formula & symmetry & system & theory & result \\
\hline
PtPdSe3S & P21 & Cl substituting for S, 1 in 4 & rev-vdW-DF2 & lattice constant a 5.768 Å; length of lattice vector b 7.447 Å; unit-cell edge length c 5.879 Å; ⟨d⟩ from the doped site to its 3 NNs 2.617 Å; ΔV_atom/V_atom -3.033 % \\
N8 Si3 Zr3 & R3 & - & r²SCAN & directional harmonic mean hole mass ⟨1/mh*⟩⁻¹ 1.537 m0 \\
Hf2CN & Pmmn & - & MACE-MPA-0 (machine-learned potential) & mean atomic volume 12.0 A^3/atom \\
(110) zinc-blende SiGe surface & F-43m & 9.9 Å layer with hydrogen surface passivation & r2SCANh & computed smallest direct gap 1.806 eV \\